First-principles data

formula	symmetry	system	functional	result
orthorhombic CuO2Pb	Cmmm, no. 65	-	vdW-DF-cx	volume 13.8 Å³/atom
orthorhombic InNi2	Cmcm, no. 63	+3% uniaxial strain along [100], other dimensions held	LDA	density of states within about 0.2 eV of the Fermi level 0.742 states/eV per atom